Simulation summary

InSn (space group Pm-3m)
functional: DFT (LDA)
remark: doubtful: it includes the strain energy of another functional's geometry
mixing energy relative to In and Sn in the Im-3m structure: 9.963 meV/atom

cubic InSn$_3$ (space group Fm-3m)
functional: DFT-PBE
remark: doubtful: the cell and its end members may not have kept one structure
mixing energy relative to In and Sn in the Im-3m structure: 10.59 meV/atom

cubic In$_3$Sn (space group Fm-3m)
functional: DFT-r2SCAN
remark: doubtful: the cell and its end members may not have kept one structure
mixing energy relative to In and Sn in the Im-3m structure: -23.04 meV/atom